α-Al2O3 [R-3c], Ga on Al's site next to Y on Al's site, charge +1, spin 1/2, about C1 symmetry, nucleus: Al with 6 O at 1.83 to 1.95 Å, 1.93 Å from the atom with the most spin
functional: r2SCAN on HSE06 geometries
remark: the isotropic part lacks core polarization
a_iso(²⁷Al): -15.2 MHz
²⁷Al dipolar hyperfine coupling b (A_∥ = a_iso + 2b): 0.96 MHz

wurtzite aluminum nitride [P6₃mc, #186], substitutional selenium impurity at the nitrogen site, charge 0, spin 1/2, about Cs symmetry, nucleus: Al with 4 N at 1.86 to 1.90 Å, 4.96 Å from the atom with the most spin, mean of 2 alike
functional: DD-PBE0 on HSE06 geometries
remark: the isotropic part lacks core polarization
a_iso(²⁷Al): 39.9 MHz
²⁷Al dipolar hyperfine coupling b (A_∥ = a_iso + 2b): 1.53 MHz